Calculated properties

According to ωB97M-V without VV10//ωB97X-D3(BJ), gaseous SiF3(hfac) (name: trifluoro(hexafluoroacetylacetonato)silane) has a permanent electric dipole moment of 2.40 D. According to r²SCAN-D4//ωB97X-D3(BJ), the gas-phase dissociative electron attachment e⁻ + Ti(tBu)Cl3 → TiCl3 + tBu⁻ (remark: not checked against measurements) has a thermochemical threshold at 0 K of 2.21 eV. According to DLPNO-CCSD(T)/CBS//B3LYP-D4 plus ωB97M-V/SMD solvation, Ge–O bond cleavage in GeH2(SiH3)-OH (a cluster model of SiGe) by HF in aqueous solution (associative pathway, 3 additional explicit waters, etchant concentration 1 mol/L) (remark: this method missed its lab check; the change with temperature is unreliable) has a log10 of the pseudo-first-order Eyring rate constant per bond in s⁻¹ at 80 °C and 1 mol/L etchant of -1.1. According to LAK + a wind-force scattering model, a single Si self-diffusion hop by the vacancy mechanism in orthorhombic RhSi (Pnma) (jump vector (0.13, -0.5, -0.5) in fractional coordinates, jump length 3.62 Å) (remark: the same calculation in r2SCAN missed its lab check; may be far off, as the crystal has few carriers; its sign is often wrong in transition metals) has a wind effective valence times resistivity, K, with the current parallel to the atomic jump (negative sign for a wind force along the electron flow) of 606 micro-ohm cm. According to r²SCAN, an O atom (bonded to 2 In and 1 Ga; 3.96 Å from the defect) at an O vacancy holding one H (charge -1; as H on metal; the missing O was bonded to 2 Ga and 1 Zn; nearest metals Ga at 1.9 Å, Zn at 2.1 Å, Ga at 2.7 Å, Ga at 3.1 Å and Zn at 3.4 Å) in InGaZnO4 (amorphous) (remark: not checked against measurements; a learned potential made the glass; it may ionize in a larger cell; metals trap two of the electrons, and in HSE06 such forms are almost never as stable as charge +1; without the cell's charged background, about 0.2 eV higher per unit of positive charge; with the core hole its sign may differ) has an initial-state O 1s core-level shift (CLS) from the mean O binding energy in the defect-free film of -0.44 eV and an initial-state O 1s core-level shift (CLS) from the same atom's binding energy in the pristine structure of 0.03 eV. At the ωB97M-V//ωB97X-D3(BJ) level, the dissociative attachment process e + CBrI3 → I + CBrI2⁻ in the gas phase (remark: not checked against measurements) shows a thermochemical threshold at 0 K of -0.78 eV. At the PBEsol ΔSCF on r²SCAN+rVV10 geometries level, a C atom (in C4H12NSi; bonded to 3 H and N; one of 2 alike) of reacted SiMe3(NMe2) (split into C4H12NSi (on Ga and N) and CH3 (on Ga)) on bare GaN(10-10) (coverage 1.01 per nm²) (remark: not checked against measurements; other products may be lower) shows a C 1s binding energy shift vs. C bound to 3 H and N in gas-phase DMATMS of 0.05 eV. At the G0W0 from r²SCAN + r²SCAN+rVV10 relaxation energies level, C at the W position in 2H-WSe2 (remark: not converged with the cell's size; not checked against measurements) shows an acceptor ionization energy (0/-) of 0.69 eV and a transition level ε(-/2-) measured from the VBM of 1.13 eV. According to DD-r²SCAN, Co at the Hf position in monoclinic HfO2 (P21/c) (spin magnetic moments of 4 and 5 μB in charge states +1 and 0, respectively, metastable in charge state +1) (remark: the same atoms are lower as another defect; may be a broken-symmetry spin state; the host also self-traps holes; such values missed their lab check) has a vertical hole photoionization energy of the defect in charge state +1 of 2.12 eV. At the harmonic transition-state theory on optB88-vdW//rev-vdW-DF2 level, dissociation of adsorbed BH2OC(CH3)(CHC(CH3)(O)) into acac* and BH2* on Ru(10-15) (acac: acetylacetonate) (remark: the same calculation in rev-vdW-DF2 missed its lab check on barriers) shows a log10(kf/s⁻¹) at 200 °C of 6.4, a log10(kf/s⁻¹) at 300 °C of 7.7, a log10(kf/s⁻¹) at 400 °C of 8.6, a log10(k_rev/s⁻¹) at 300 °C, per site at unit coverages of 4.0 and a log10 of the reactive sticking probability at 300 °C of 0.0. According to a collision-limit estimate on PBE0-D3(BJ), the gas-phase reaction Mg(OAc)2 → Mg(OAc) + OAc (remark: not checked against measurements) has a log10(k∞,max/s⁻¹) at 200 °C of -36.0, a log10(k∞,max/s⁻¹) at 300 °C of -26.1 and a log10(k∞,max/s⁻¹) at 400 °C of -19.1. According to GGA-PBEsol, a single Ru adatom on one pseudomorphic layer of Zn grown on Cu(100) (remark: not checked against measurements; the adatom is metastable, as it's lower once it enters or rearranges the surface; the adatom is partly embedded, or the surface buckles under it; functionals disagree on its spin; the added element's arrangement is assumed) has an adatom migration barrier for hopping in the most favorable direction of 0.579 eV and an energy barrier for the exchange mechanism with a surface atom of 0.537 eV. At the CCSD(T)//ωB97X-D3(BJ) level, the gas-phase dissociative ionization e⁻ + Se(SiH3) → Se⁺ + SiH3 + 2 e⁻ (remark: not checked against measurements) shows a thermochemical threshold at 0 K of 12.68 eV. According to RPBE//rev-vdW-DF2, the reaction MoH2Cp2* → MoH2(cyclo[CCHCHCHCH])(Cp)* + H* on Si-terminated hexagonal MoSi2(10-11) (remark: this method puts whole depositions too far uphill) has a ΔE of reaction with adsorbates at infinite separation of -0.91 eV. At the r²SCAN+rVV10//rev-vdW-DF2 level, CH2NH2 adsorbed on Al/Sc-terminated Al3Sc(111) (remark: the same calculation in rev-vdW-DF2 missed its lab check) shows a ΔEf (vs. CH4(g), NH3(g), H2(g)) of 0.51 eV. According to ωB97M-V//r²SCAN+rVV10, Ru(EtCp)2 adsorbed on Si0.5Ge0.5(100), with OH on each dimer's Si and H on its Ge, on alternate sides of the row (coverage 0.82 × 10¹⁴ cm⁻², molecular state) (remark: not checked against measurements; one random arrangement of the alloy) has an adsorption energy, defined as E(adsorbate/surface) − E(surface) − E(free adsorbate) of -1.02 eV.